DFT results

Q: What does PBEsol + Landauer transport give for RuAl (CsCl structure) Σ3 (111)[1-10] STGB containing Zn substituted for Al (1.62 at/nm² of solute) (remark: the same calculation in r2SCAN missed its lab check on pure metals' clean boundaries; may not be converged)?
A: The solute-induced increase in specific grain boundary resistance is -0.050 fΩ m², the specific resistance is 1.45 fΩ m², the mean electron reflection probability is 66.7 % and the ballistic Landauer conductance per unit area is 0.4613 ×10¹⁵ S/m².

Task: estimate the PBEsol + Landauer transport result for Mn impurity at the bcc Mo Σ9 (221)[1-10] symmetric tilt GB (Mo-site substitution, solute areal density 1.12 nm⁻²) (remark: the same calculation in r2SCAN missed its lab check on pure metals' clean boundaries; what a magnetic solute adds depends strongly on the functional; the functionals differ on the solute's moment; may not be converged; its magnetic state is unsure).
Answer: solute-induced increase in specific grain boundary resistance -0.029 fΩ m², specific resistance 0.817 fΩ m², mean electron reflection probability 50.3 % and ballistic Landauer conductance per unit area 0.6155 ×10¹⁵ S/m²

Q: What does LAK + Landauer transport give for boron in the core of the Σ = 19 (116)[1-10] symmetric tilt CSL boundary in bcc tungsten (interstitial solute, 3.23×10¹⁴ atoms/cm²) (remark: the same calculation in r2SCAN missed its lab check on pure metals' clean boundaries; the functionals differ widely on the added resistance; may not be converged)?
A: The solute-induced increase in specific grain boundary resistance is -0.26 fΩ m², the specific resistance is 1.31 fΩ m², the mean electron reflection probability is 50.3 % and the ballistic Landauer conductance per unit area is 0.3843 ×10¹⁵ S/m².